Hf6SnBi (Pm-3) by DFT-r2SCAN -> electrons per atom (filled shells, Hf 5d) 3.1, band centre from the Fermi level (filled shells, Hf 5d) -1.71 eV, electrons per atom (filled shells, Sn 5s) 1.2, band centre from the Fermi level (filled shells, Sn 5s) -8.41 eV, electrons per atom (filled shells, Sn 5p) 3.0, band centre from the Fermi level (filled shells, Sn 5p) -3.26 eV